Formula  Case  Functional  ∫(ρ↑ − ρ↓) dV over the atom's Voronoi cell [electrons]  Spin-up minus spin-down s occupation in the atom's PAW sphere [electrons]  p-projected spin magnetization within the atom's PAW sphere [electrons]  d-projected spin magnetization within the atom's PAW sphere [electrons]
diamond cubic Si  (Pt<sub>Si</sub> + Sb<sub>Si</sub>) complex, charge 0, spin 1/2, about Cs symmetry, nucleus: Si with 4 Si at 2.35 to 2.37 Å, 5.94 Å from the atom with the most spin, mean of 2 alike  hybrid DFT (HSE06)  0.022  0.002  0.008  0.001
4H-SiC  (Ga<sub>Si</sub> + Mg<sub>Si</sub>) complex, 4H polytype, charge 0, spin 3/2, on the hexagonal site of Si and the quasi-cubic site of Si, about Cs symmetry, nucleus: Si with 4 C at 1.82 to 1.89 Å, 1.82 Å from the atom with the most spin, mean of 2 alike  hybrid DFT (HSE06)  0.006  -0.004  -0.005  0.011